| formula | symmetry | system | experiment | method | elastic Debye temperature [K] |
|---|---|---|---|---|---|
| SiSn | P63mc | - | - | GGA-PBEsol | 320.1 |
| RbZn2Cl5 | C2 | - | - | GGA-PBEsol | 132.7 |
| Ti3Ru | Fm-3m | - | - | PET-OMat-S (machine-learned potential) | 272.5 |
| BaAuGa2 | Cmcm | - | - | r²SCAN | 188.6 |
| Hf3PO | Cmcm | on the lattice of Hf3PN | - | r²SCAN | 367.4 |
| Li | I4/mmm | - | Li (phase not stated): Debye temperature = 344 K (low temperature limit) | rev-vdW-DF2 | 391.6 |
| KRb5Au2Br4 | C2/m | - | - | GGA-PBEsol | 121.2 |
| K5AgO2Po | P4/mmm | - | - | GGA-PBEsol | 191.9 |
| RhCo2Pt2Al5 | P4/mmm | - | - | GGA-PBEsol | 375.4 |
| CdCr2TiO6 | R3 | - | - | r²SCAN | 594.5 |
| Ni4Pd3In3 | P2/m | - | - | GGA-PBEsol | 258.0 |
| SrIn | P63/mmc | - | - | PET-OMAD-S (machine-learned potential) | 163.6 |
| Ba5Sb2OTe | P4/mmm | - | - | GGA-PBEsol | 191.1 |
| Ba4NiAu | C2/m | - | - | r²SCAN | 101.5 |
| Au3Cu | Pmmn | - | - | MACE-MPA-0 (machine-learned potential) | 154.6 |
| AlB2-type VB2 | - | - | Debye temperature = 693 K (calorimetric, low temperature, acoustic modes only convention, low-temperature heat capacity) | LDA | 1183 |